Calculated properties

| Crystal | Symmetry | System | Functional | Remark | Result |
|---|---|---|---|---|---|
| Y3Zn4Ga4 | C2/m, monoclinic | V_Zn^{0}, 33-atom supercell, referenced to the pure elements | LDA | doubtful: it includes the strain energy of another functional's geometry | E_f 1.4 eV |
| AuSnAs | C2 | - | HSE06 | - | theoretical minimum vertical band gap 0.916 eV |
| Ti2TaNbO8 (010) surface | Immm, orthorhombic | 9.9 Å slab | PBEsol | - | density of electronic states g(E) within roughly 0.2 eV on either side of the Fermi level 0.385 states/eV per atom; near-EF spin polarization 30.42 %; largest local spin magnetic moment μ_spin 0.598 μ_B |
| Rb2TiBr4I2 | C2/m, monoclinic | - | HSE06 | - | lattice parameter along the a axis 13.59 Å; b-axis length 7.714 Å; cell length c 7.755 Å; mass per unit volume 3.919 g/cc; mean NN distance 2.837 Å; conventional unit cell angle β 124.3 degrees |